Calculated properties

formula  symmetry  case  theory  remark  result
double perovskite La2FeCrO6  P21/c  -  r2SCAN+U  -  maximum magnetic moment on an individual atom 3.97 Bohr magnetons; saturation magnetization 0.19 T; min(E_non-FM) − E_FM -24 meV per magnetic atom
orthorhombic intermetallic LuNiGa4  Cmcm  -  DFT-r2SCAN  -  G 53 GPa; Young's modulus 135 GPa
tetragonal HoNi2Si3 (holmium nickel silicide)  I4/mmm  -  DFT-r2SCAN  4f moments left out; the magnetic order is undecided  total magnetic moment per atom 0.00 Bohr magnetons per atom
Ba2DyCu2CoO7  Ima2  -  DFT-r2SCAN  -  G 53 GPa; Young's modulus 136 GPa
chalcopyrite BeSiP2  -  ISPIN = 1  DFT-r2SCAN  -  ΔE_f -0.45 eV per atom
hexagonal Hf3Ga3C5 (hafnium gallium carbide)  P63/mmc  -  DFT-r2SCAN  -  atomic volume 12.3 Å3/atom
kesterite Ag2ZnGeS4  I-4  -  an optimally tuned hybrid (PBE-based, with a spin-orbit correction)  -  theoretical band gap indirectness (E_dir − E_g) from the optimally tuned hybrid 0.00 eV
tetragonal Ti5Si4 (titanium silicide)  P41212  (110)-oriented surface  RPBE  -  energy of oxygen adsorption with the revised Perdew–Burke–Ernzerhof (RPBE) functional -2.53 eV